Crystal & Case & Functional & Remark & Ni–Cl distance in the transition state, breaking bond [angstrom] & Chlorine-aluminum distance in the activated complex (bond being formed) [angstrom] & Imaginary frequency of the transition state (magnitude, rigid slab) [1/cm] & Q$_{ads}$^TS (Bader, net) [e] & Zero-point energy contribution to the forward activation barrier [eV] \\
\hline
the reaction Ni(tmeda)Cl2* + Al* → Ni(tmeda)Cl* + AlCl* on Al-terminated Ni2Al3(10-11) & tmeda: tetramethylethylenediamine & rev-vdW-DF2 & the barrier may be too low, as DFT didn't follow the whole path & 3.84 & 3.00 & 61 & -2.80 & -0.02 \\